Calculations on the elementary step cyclo[C(CH₃)CH(O)CHCHCH]* + O* -> cyclo[C(CH₃)CH(O)CHCCH]* + OH* on the Ir(100) surface with harmonic transition-state theory on rev-vdW-DF2 (remark: this method missed its lab check on barriers; the barrier may be too low, as DFT didn't follow the whole path) yield a log10 of the forward rate constant in s⁻¹ (200 °C, per site at unit coverages) of 0.7, a log10 of the forward rate constant in s⁻¹ (300 °C, per site at unit coverages) of 2.8, a log10 of the forward rate constant in s⁻¹ (400 °C, per site at unit coverages) of 4.3 and a log10 of the backward rate constant in s⁻¹ (300 °C, per site at unit coverages) of 4.4.

With HSE06, we obtain for the complex formed by hydrogen in an interstitial position and beryllium on the boron site (Hᵢ–Be_B) in cubic BAs (F-43m) (lowest-energy configuration for each charge state) (remark: the pair may not be bound; not checked against measurements) a relaxation volume (charge -2, Fermi level at the valence band top) of 11.8 Å³, a relaxation volume (charge -2, Fermi level at the conduction band bottom) of 14.0 Å³, a slope of the formation energy with tensile biaxial strain in the (001) plane (charge -2, Fermi level at the valence band top, minimum over orientations) of -167 meV/%, a slope of the formation energy with tensile biaxial strain in the (001) plane (charge -2, Fermi level at the valence band top, maximum over orientations) of -158 meV/%, a slope of the formation energy with tensile strain under uniaxial stress along [110] (charge -2, Fermi level at the valence band top, minimum over orientations) of -110 meV/% and a slope of the formation energy with tensile strain under uniaxial stress along [110] (charge -2, Fermi level at the valence band top, maximum over orientations) of -53 meV/%.

With transition-state theory with Eckart tunneling on ωB97M-V//ωB97X-D3(BJ), we obtain for the gas-phase reaction MoCl5 + Si(OH)(NH2)3 → Mo(OSi(NH2)3)Cl4 + HCl (second reactant: a molecular model of a silanol on nitride; surface modeled: silicon nitride) (remark: not checked against measurements; another of the model's groups binds in the highest saddle, which may lie too low; overstated, as the saddle lies below the reactants) a log10 of the rate constant in cm³ molecule⁻¹ s⁻¹ (100 °C, high-pressure limit) of -12.0, a log10 of the rate constant in cm³ molecule⁻¹ s⁻¹ (200 °C, high-pressure limit) of -13.1, a log10 of the rate constant in cm³ molecule⁻¹ s⁻¹ (300 °C, high-pressure limit) of -13.7 and a log10 of the rate constant in cm³ molecule⁻¹ s⁻¹ (400 °C, high-pressure limit) of -14.2.

With rev-vdW-DF2, we obtain for the Si₂H₆* → 2 SiH₃* step on MoSi₂(112) (tetragonal, Si-terminated) at an Br precoverage of 6.5 atoms per nm² (periodic surface cell of 1.24 square nanometres) (remark: this method missed its lab check on clean surfaces' barriers; the layer has a lower arrangement that the search missed; the surface itself rearranges; DFT didn't follow the whole path) an energy of the transition state relative to the gas-phase reactant of 1.37 eV and an energy of the transition state less that on the clean surface, both relative to the gas of 1.19 eV.